rev-vdW-DF2 run on β-zirconium(II) iodide finished: d_min(I-Zr) = 2.905 Å, nearest-neighbor Zr-Zr distance = 3.187 Å